Calculated properties

Compound	Space group	Theory	Calculated electronic band gap [eV]	experimental value
CaSn3O4	P-62c	HSE06 hybrid DFT	2.0	-
Na3SnF7	Imma	r2SCAN+rVV10	5.6	-
ordered InAs0.875P0.125	F-43m	HSE06 hybrid DFT	0.5	-
YCu3S3	R-3	HSE06 hybrid DFT	2.2	YCu3S3 (trigonal, P-3): band gap = 1.78 eV (conductivity)